First-principles data

crystal; symmetry; case; functional; κ_L along a [W m-1 K-1]; lattice thermal conductivity along the b axis [W m-1 K-1]; c-axis lattice thermal conductivity [W m-1 K-1]
Zr3O3N2; Cmc21; at 600 K; DFT (r2SCAN); 5.4; 4.0; 5.0